DFT results

1. InGaZnO4 in the amorphous phase, Zn atom (bonded to 4 O; 3.77 Å from the defect) at an O vacancy holding one H (charge -1; as H on metal; the missing O was bonded to 3 In; nearest metals In at 1.9 Å, In at 2.0 Å, In at 2.2 Å, Zn at 3.0 Å and In at 3.1 Å): LAK on r2SCAN geometries (remark: such values missed their lab check; a learned potential made the glass; it may ionize in a larger cell; metals trap two of the electrons, and in HSE06 such forms are almost never as stable as charge +1; the sign means little, as η is near 1) zinc-67 quadrupolar coupling C_Q -16.7 MHz